{"compound": "(110) face-centered cubic lithium surface", "system": "t_film = 10.7 Å", "method": "DFT-PBEsol", "density of states within about 0.2 eV of the Fermi level [states/eV per atom]": 0.529}
{"compound": "Ru (ruthenium)", "method": "DFT-PBE", "density of states within about 0.2 eV of the Fermi level [states/eV per atom]": 0.810, "mean Fermi velocity [10⁵ m/s]": 6.708}